DFT results

When substitutional defect Ni_Te in an unsupported 2H-MoTe2 sheet one monolayer thick is calculated with rev-vdW-DF2 (remark: a lower bound, as the guest's own compounds aren't counted; not checked against measurements), the formation energy in charge state 0, Mo-rich conditions, with Ni in equilibrium with fcc Ni is 2.37 eV and the formation energy in charge state 0, Te-rich conditions, with Ni in equilibrium with fcc Ni is 2.64 eV.
When the 6-cation-layer free-standing (10-10) slab of hexagonal wurtzite AlN (P63mc) (ε_xx = ε_yy = +2%, clean slab) is calculated with r2SCAN+rVV10 (remark: the same calculation in HSE06 missed its lab check; the k-mesh can miss a band edge), the E_vac − E_VBM(bulk) averaged over both surfaces is 6.40 eV.
We ran r2SCAN+rVV10 on polar orthorhombic HfO2 (space group 29) with cation-site Y at 6.25% and compensating O vacancies on 1.56% of the O sublattice ((001) layer biaxially strained by +1%, one Hf30Y2O63 quasirandom cell, no configurational averaging) and found that its average Born effective charge of Y is 3.95 e, its average Born effective charge of Hf is 5.16 e and its average Born effective charge of O is -2.58 e.
We ran r2SCAN+rVV10 on polar orthorhombic Hf0.5Zr0.5O2 (space group 29) with cation-site Er at 6.25% and compensating O vacancies on 1.56% of the O sublattice ((111)-oriented film, ε = -2% (biaxial), one Hf15Zr15Er2O63 special quasirandom structure, monodomain, x1 along the long cell axis, x3 along P referenced to fluorite) (remark: not checked against measurements) and found that its stiffness matrix element C44 is 88 GPa, its stiffness matrix element C55 is 89 GPa and its stiffness matrix element C66 is 126 GPa.
We ran r2SCAN+rVV10 on single In atom on suspended single-layer 1H-MoS2 with one V_S in the top face (remark: this method missed its lab check) and found that its E_ads at the most favorable site, referenced to the isolated atom, positive for binding is 2.63 eV, its ΔE_TS for atom permeation, referenced to the gas-phase atom is 4.06 eV, its energy of the In atom at its global minimum site, bulk In as reference is 0.02 eV, its transition-state energy of through-layer migration, bulk indium as reference is 6.70 eV, its ΔE at the most stable site, relative to an adatom on the defect-free sheet is -1.23 eV and its E_TS for penetration vs. adatom on the pristine sheet is 5.46 eV.
We ran rev-vdW-DF2 on the F-transfer step from adsorbed BH2F to the Mo(110) surface, BH2F* → BH2* + F* and found that its d(B–F) at the transition state for the bond being cleaved is 1.97 Å, its ν‡ (magnitude of the imaginary frequency, fixed slab) is 358 1/cm, its net Bader charge of the adsorbate at the transition state is -1.03 e and its E_ZPE(TS) − E_ZPE(IS) is -0.05 eV.
When antipolar o-Hf0.5Zr0.5O2 (Pbca) with Ti substituted at 6.25% of the cation sites (in-plane cell vectors of the polar phase's (001) plane scaled by +1% biaxial strain, own orientation of lowest energy, one special quasi-random Hf15Zr15Ti2O64 cell) is calculated with DFT (PBEsol) (remark: not checked against measurements), the energy relative to the polar orthorhombic Pca2_1 film is -12.0 meV per formula unit.
When a Mo atom (bonded to 2 O at 2.10 to 2.48 Å and 7 Mo at 2.67 to 3.19 Å; in the electrode's outer plane) in a stack of amorphous SiO2 sandwiched between Mo(110) electrodes with 1.8 additional O atoms/nm² is calculated with r2SCAN meta-GGA (remark: one small model of the interface; the stack has a lower, rebuilt form), the ground-state net Bader charge on the molybdenum atom is 0.45 e.
When the gas-phase dissociative ionization e⁻ + Sn(hmds)2 → Sn(hmds)⁺ + hmds + 2 e⁻ (hmds: bis(trimethylsilyl)amido) is calculated with PBE0-D3(BJ)//ωB97X-D3(BJ) (remark: not checked against measurements), the thermodynamic threshold energy at 0 K is 8.97 eV.
When interstitial ruthenium (Ru_i) in MoSi2 (moly disilicide) (No. 139) is calculated with PBEsol on r2SCAN geometries (remark: not checked against measurements; may not be converged with the cell's size), the impurity formation energy of Ru with μ_Ru = E_bulk(Ru) is 5.45 eV.
We ran HSE06 hybrid DFT on near-interfacial nitrogen vacancy in the SiO2/GaN(1-100) system (in GaN, 1.8 Å from interface 2, bonded to 4 Ga atoms) (remark: one site in one model; one charge is only metastable; not converged with the cell's size; this method missed its lab check) and found that its trap energy E_T − E_V for the -2/-3 transition, with respect to the a-SiO2 valence band is 5.77 eV and its depth of the (-2/-3) defect level below the conduction band edge of amorphous SiO2 is 1.70 eV.
We ran HSE06 (relaxed in HSE06) on O interstitial in amorphous In-Ga-Zn-O (In:Ga:Zn = 1:3:6) (at a site where it rests at charge 0 as a peroxide ion, with O bonded to Ga at 1.94 Å, Ga at 1.97 Å, Zn at 2.35 Å, and O bonded to Zn at 2.06 Å, Zn at 2.32 Å, Zn at 2.49 Å) (remark: a learned potential made the glass; not checked against measurements, and a related check on crystals missed; one site in one model) and found that its E(0/2-) - E_VBM is 0.94 eV.